With r2SCAN, we obtain for the 155Gd Mössbauer spectrum of GdY2Mg3ZnGa2 (Amm2) a δ(Gd) relative to the SmPd3 source of 0.39 mm/s, an eQV_zz(Gd) of 4.92 mm/s, an electric field gradient Vzz at Gd of 11.2 ×10²¹ V/m² and a Gd quadrupolar asymmetry parameter ηQ of 0.97.

With r2SCAN+rVV10, we obtain for the 155Gd Mössbauer spectrum of Ag1 Ba1 Gd1 Se3 (Cmcm) a δ(Gd) relative to the SmPd3 source of 0.56 mm/s, an eQV_zz(Gd) of 2.14 mm/s, an electric field gradient Vzz at Gd of 4.86 ×10²¹ V/m² and a Gd quadrupolar asymmetry parameter ηQ of 0.11.

Calculations on the 155Gd Mössbauer spectrum of Gd1 Li1 Pt1 Sn1 (F-43m) with r2SCAN yield a δ(Gd) relative to the SmPd3 source of 0.35 mm/s, an eQV_zz(Gd) of -0.04 mm/s, an electric field gradient Vzz at Gd of -0.083 ×10²¹ V/m² and a Gd quadrupolar asymmetry parameter ηQ of 0.00.

Calculations on the 155Gd Mössbauer spectrum of Gd2YMg3Rh2Pd (Amm2) with r2SCAN yield a δ(Gd) relative to the SmPd3 source of 0.16 mm/s, an eQV_zz(Gd) of 2.00 mm/s, an electric field gradient Vzz at Gd of 4.55 ×10²¹ V/m² and a Gd quadrupolar asymmetry parameter ηQ of 0.63.

Calculations on the 155Gd Mössbauer spectrum of Gd3 O1 Sc1 (Pm-3m) with r2SCAN yield a δ(Gd) relative to the SmPd3 source of 0.21 mm/s.

With r2SCAN, we obtain for the 155Gd Mössbauer spectrum of GdCuPb (P63mc) a δ(Gd) relative to the SmPd3 source of 0.50 mm/s, an eQV_zz(Gd) of -1.17 mm/s, an electric field gradient Vzz at Gd of -2.65 ×10²¹ V/m² and a Gd quadrupolar asymmetry parameter ηQ of 0.00.

With r2SCAN+rVV10, we obtain for the 155Gd Mössbauer spectrum of Gd2 S2 Te1 (P-3m1) a δ(Gd) relative to the SmPd3 source of 0.55 mm/s, an eQV_zz(Gd) of 2.08 mm/s, an electric field gradient Vzz at Gd of 4.73 ×10²¹ V/m² and a Gd quadrupolar asymmetry parameter ηQ of 0.01.

Calculations on the 155Gd Mössbauer spectrum of Na2Gd2Ti3O10 (I4/mmm) with r2SCAN yield a δ(Gd) relative to the SmPd3 source of 0.69 mm/s, an eQV_zz(Gd) of 1.79 mm/s, an electric field gradient Vzz at Gd of 4.06 ×10²¹ V/m² and a Gd quadrupolar asymmetry parameter ηQ of 0.00.